Computed values

rev-vdW-DF2 predicts that the reaction Rh(acac)(CO)2* + O* → Rh(acac)(CO)* + CO2* on Rh(111) precovered with 7.6 O per nm² (1.57 nm² cell, acac: acetylacetonate) (remark: this method missed its lab check on clean surfaces' barriers; the layer rearranges into a higher form than its reference, and a lower one may exist; the search may have missed a lower arrangement of the layer; the barrier may be too low, as DFT didn't follow the whole path; DFT didn't follow the whole path) has an activation barrier from reactants adsorbed at infinite separation of 0.93 eV.
ωB97M-V//ωB97X-D3(BJ) gives gaseous SbH2(NMe2) (name: (dimethylamido)dihydridoantimony) (remark: not checked against measurements; the ion is at best metastable) an AEA of -0.22 eV and a negative-ion vertical detachment energy of 1.04 eV.
r2SCAN+rVV10 predicts that a C atom (bonded to O and 3 C; one of 3 alike) of gaseous tris(tert-butoxy)(hydroxy)silane (Si(OH)(OtBu)3) (isolated molecule) has a C–O bond length of 1.44 Å and a C-C bond distance of 1.52 Å.
r2SCAN meta-GGA predicts that SiGe (F-43m) with Al replacing 3.12% of the Ge atoms (7.3×10²⁰ cm⁻³) (ordered alloy, periodic array of neutral dopants, at the undoped r2SCAN lattice) (remark: the same calculation in HSE06 missed its lab check) has a change in m_opt with SOC relative to without SOC (undoped host, RBA, matched hole density) of 8 %.
rev-vdW-DF2//r2SCAN+rVV10 gives the reaction O-H* + (O)2GaMe* → (O)3Ga* + CH4 (later ligand exchange; following O-H* + GaMe3 → O-GaMe2* + CH4 and then O-H* + O-GaMe2* → (O)2GaMe* + CH4; the grafted Ga is bonded to two O of the surface) on amorphous SiO₂ with 4.1×10¹⁴ OH/cm² (1.45 nm² cell) (remark: r2SCAN+rVV10 missed its lab check on barriers; may be largely strain; one patch of a glass that a learned potential made) an activation barrier of 2.26 eV and a ΔE‡_rev (adsorbed products) of 1.08 eV.
r2SCAN+rVV10 gives one K atom on a free-standing octahedral (1T) HfS₂ monolayer missing one S atom from the upper face and a nearest S atom from the lower face (remark: not checked against measurements) an energy barrier for passing through the monolayer from the landing site of 2.98 eV.
harmonic transition-state theory on optB88-vdW//rev-vdW-DF2 predicts that the N(CH₃)₂* → CH₃NCH₂* + H* step on the Si-terminated RhSi(011) slab (MnP prototype, axes b < a < c) (remark: the same calculation in rev-vdW-DF2 missed its lab check on barriers) has a log10 k_f(200 °C) in s⁻¹ of 4.6, a log10 k_f(300 °C) in s⁻¹ of 5.9, a log10 k_f(400 °C) in s⁻¹ of 6.9 and a log10(k_rev/s⁻¹) at 300 °C, per site at unit coverages of 10.1.
vdW-DF2 gives NH on clean NiAl(110) (coverage 1.08 per nm², intact) (remark: the same calculation in r2SCAN+rVV10 missed its lab check) an E_ads (negative for stable adsorption) of -4.49 eV.
a collision-limit estimate on PBE0-D3(BJ) predicts that the gas-phase reaction Ti(MeCp)(OH)3 → Ti(MeCp)(OH)2 + OH (remark: not checked against measurements) has a maximum possible log10 k∞ at 200 °C, k∞ in s⁻¹ of -23.9, a maximum possible log10 k∞ at 300 °C, k∞ in s⁻¹ of -16.6 and a maximum possible log10 k∞ at 400 °C, k∞ in s⁻¹ of -11.5.
r2SCAN+rVV10 predicts that initially bare TiN(100), after adsorbing 1.4 Br per nm² (0.71 nm² cell) has a back bonds broken per computational cell of 0.0.
PBE0-D3(BJ) gives the gas-phase reaction NbCl5(NHMe2) → NbCl5 + HNMe2 (remark: not checked against measurements) a bond dissociation enthalpy, ΔH_298 of 112.3 kJ mol⁻¹ and a reaction entropy change at 298 K, 1 bar of 172 J/(mol K).
optB88-vdW//r2SCAN+rVV10 predicts that tetrakis(dimethylamido)hafnium adsorbed on a full inhibitor layer of benzotriazole (bound by benzotriazole → C6H5N3*; 1.9 per nm²), less one molecule per cell, on bare Ru(0001) surface (1.57 nm² cell) (remark: not checked against measurements) has a ΔE_ads for the molecularly adsorbed state (negative = stable) of -2.08 eV.